Crystal; Space group; Case; Theory; Result
PtS₃SeSn; Pm, monoclinic; -; G0W0+BSE; median energy of optical excitations 4.359 eV
Li₂BaSiO₄ (lithium barium orthosilicate); I-42m, tetragonal; -2% equibiaxial strain in (100); G0W0+BSE; median energy of optical excitations 10.82 eV
chalcopyrite-type zinc tin phosphide; -; +2% biaxial (001) strain at constant perpendicular cell length; r2SCAN meta-GGA; "median energy of optical excitations 4.139 eV; strain-induced change in total energy 8.731 meV/atom; mean in-plane stress (negative in compression) 3.037 GPa"
Cs₆OSe₂; P-3m1, trigonal; under an applied pressure of 0.5 GPa; r2SCAN meta-GGA; median energy of optical excitations 5.898 eV
H2Ca2O3; P-3m1; -; rev-vdW-DF2; median energy of optical excitations 9.485 eV
Ge₃PbTe₄; R3m, rhombohedral; -; r2SCAN meta-GGA; median energy of optical excitations 2.369 eV
NaHSe (sodium hydrogen selenide); P4/nmm, tetragonal; -; rev-vdW-DF2; median energy of optical excitations 6.224 eV
Ge₃SrTe₄; Pm, monoclinic; at the lattice parameters of BaGe₃Te₄; r2SCAN meta-GGA; median energy of optical excitations 2.878 eV
CsO₃RbSn₂; R-3m, rhombohedral; -; GGA-PBEsol; median energy of optical excitations 4.374 eV
HgTe (mercury telluride); P3₂21, trigonal; -1.2% [0001] uniaxial strain; r2SCAN meta-GGA; "median energy of optical excitations 2.972 eV; strain-induced change in total energy 0.459 meV/atom; tension-positive uniaxial stress -0.359 GPa"
CaO₈P₂Ti; C2/m, monoclinic; +1.2% equibiaxial strain in (100); r2SCAN meta-GGA; "median energy of optical excitations 9.268 eV; strain-induced change in total energy 1.913 meV/atom; mean in-plane stress (negative in compression) 2.461 GPa"
AlPo₂Tl; I4/mcm, tetragonal; +4.5% biaxial (001) strain at constant perpendicular cell length; GGA-PBEsol; "median energy of optical excitations 2.686 eV; strain-induced change in total energy 19.44 meV/atom; mean in-plane stress (negative in compression) 1.982 GPa"
Y2ScInO6; R-3; -; GGA-PBEsol; median energy of optical excitations 8.105 eV
beta-silver bismuth selenide; -; -; DFT-LDA; median energy of optical excitations 2.165 eV
trirutile zinc tantalate; -; +1.5% equibiaxial strain in (100); GGA-PBEsol; "median energy of optical excitations 6.165 eV; strain-induced change in total energy 4.145 meV/atom; mean in-plane stress (negative in compression) 4.077 GPa"
Mg2SnO4; C2/m; -; HSE06+BSE; median energy of optical excitations 8.743 eV
AuRhO2; R-3m; +3.6% shear strain between [1-100] and [0001]; HSE06 hybrid DFT; "median energy of optical excitations 5.434 eV; strain-induced change in total energy 1.799 meV/atom; shearing stress (τ) 1.270 GPa"
HfGeO₄ (hafnium germanate); Cmmm, orthorhombic; -3.6% equibiaxial strain in (100); r2SCAN meta-GGA; "median energy of optical excitations 10.90 eV; strain-induced change in total energy 54.80 meV/atom; mean in-plane stress (negative in compression) -23.80 GPa"
Al₂As₃Ga₂N; P-4m2, tetragonal; +1.5% equibiaxial strain in (001); GAM; median energy of optical excitations 4.389 eV
Ba₃Se₄Zn; R-3c, rhombohedral; +1.6% [0001] uniaxial strain; r2SCAN meta-GGA; "median energy of optical excitations 5.901 eV; strain-induced change in total energy 1.324 meV/atom; tension-positive uniaxial stress 0.849 GPa"
Mg₃O₈Si₂Sn; C2/m, monoclinic; -; GGA-PBEsol; "median energy of optical excitations 8.142 eV; mh* (harmonic average over directions) 2.340 m_0"
Au₂BaS₃SeSi; P1, triclinic; at the lattice parameters of BaAg₂SiS₃Se; r2SCAN meta-GGA; median energy of optical excitations 5.343 eV
HfO₂ (hafnium oxide); Pa-3, cubic; -; GGA-PBEsol; median energy of optical excitations 8.193 eV
CuInSe₄Sn; Imma, orthorhombic; -; EV93; median energy of optical excitations 3.372 eV